DFT results

## Zr6Bi2P (space group P-62m)
PBEsol + SOC results
electron phonon coupling lambda: 0.63
three lowest branches share of lambda: 22 %
superconducting temperature: 2.8 K
superconducting temperature anisotropic: 2.9 K
superconducting temperature by McMillan's formula: 3.1 K
superconducting temperature by Allen and Dynes formula: 3.2 K

## BaGeTeO6 (space group P-31c), at 300 kelvin
DFT-r2SCAN results
cubic forces at classical thermal displacements percent of harmonic: 12
four phonon percent of heat carrying phonons scattering: 5
tunnelling percent of conductivity: 3

## SrGa4O7 (space group Pmn21), at 300 K
DFT-r2SCAN results
cubic forces at classical thermal displacements percent of harmonic: 17
four phonon percent of heat carrying phonons scattering: 16
tunnelling percent of conductivity: 34

## AgSbO3 (space group C2/m)
DFT-r2SCAN results
vibrational free energy (50 K): 62 meV/atom
vibrational free energy (100 K): 59 meV/atom
vibrational free energy (200 K): 46 meV/atom
vibrational free energy (298 K): 26 meV/atom
vibrational free energy (600 K): -73 meV/atom
vibrational free energy (1000 K): -260 meV/atom

## YAuTe2 (space group R3m), at 300 K
r²SCAN+rVV10 results
cubic forces at classical thermal displacements percent of harmonic: 24
four phonon percent of heat carrying phonons scattering: 28
tunnelling percent of conductivity: 7

## RuAl2 (space group Fddd)
DFT-r2SCAN results
mean on site force constant (Ru): 240 N/m
mean on site force constant (Al): 172 N/m

## NbTe4 (space group P4/mcc)
r²SCAN + SOC results
remark: The undoped crystal's own electrons and holes change the coefficient by 10 μV/K or more up to 10²¹ per cm³ at 300 K, up to 10²¹ at 600 K and up to 10²¹ at 900 K, and the second set's often at heavier doping and lower temperature too. Those values, of which some even have their sign reversed, hang on the overlap, and on giving electrons and holes the same relaxation time. r2SCAN can close a real gap. HSE06 gives these bands no gap
undoped Seebeck coefficient (a, 300 K): -21 μV/K
undoped Seebeck coefficient (a, 600 K): -40 μV/K
undoped Seebeck coefficient (a, 900 K): -49 μV/K
undoped Seebeck coefficient (c, 300 K): 0 μV/K
undoped Seebeck coefficient (c, 600 K): 1 μV/K
undoped Seebeck coefficient (c, 900 K): 3 μV/K

## ZrPdSn (space group F-43m)
r²SCAN + SOC results
remark: The undoped crystal's own electrons and holes change the coefficient by 10 μV/K or more up to 10¹⁹ per cm³ at 600 K and up to 10²⁰ at 900 K, and the second set's often at heavier doping and lower temperature too. Those values, of which some even have their sign reversed, hang on the gap, and on giving electrons and holes the same relaxation time. HSE06 gives these bands a gap of 0.63 eV
undoped Seebeck coefficient (300 K): -228 μV/K
undoped Seebeck coefficient (600 K): -126 μV/K
undoped Seebeck coefficient (900 K): -87 μV/K

## ZnS (space group P3m1), electron carriers
r²SCAN + SOC results
Seebeck coefficient at 300 K (doping 1e+18 per cm³): -286 μV/K
Seebeck coefficient at 300 K (doping 1e+19 per cm³): -113 μV/K
Seebeck coefficient at 300 K (doping 1e+20 per cm³): -27 μV/K

## SrLaAuTe2Se (space group Cmcm)
r²SCAN + SOC results
remark: The undoped crystal's own electrons and holes change the coefficient by 10 μV/K or more up to 10¹⁸ per cm³ at 900 K, and the second set's often at heavier doping and lower temperature too. Those values hang on the gap, and on giving electrons and holes the same relaxation time. r2SCAN usually makes a gap too narrow. HSE06 gives these bands a gap of 1.34 eV
undoped carriers of each sign (600 K): 1.5e+15 per cm³
undoped carriers of each sign (900 K): 1.1e+17 per cm³

## ordered Hg0.5Cd0.5S (space group Pmn21), electron carriers
HSE06 + SOC results
Seebeck coefficient at 300 K (doping 1e+18 per cm³): -229 μV/K
Seebeck coefficient at 300 K (doping 1e+19 per cm³): -80 μV/K
Seebeck coefficient at 300 K (doping 1e+20 per cm³): -22 μV/K

## SrBiO3 (space group R3), electron carriers
r²SCAN + SOC results
Seebeck coefficient at 900 K (doping 1e+18 per cm³): -796 μV/K
Seebeck coefficient at 900 K (doping 1e+19 per cm³): -598 μV/K
Seebeck coefficient at 900 K (doping 1e+20 per cm³): -399 μV/K
Seebeck coefficient at 900 K (doping 1e+21 per cm³): -196 μV/K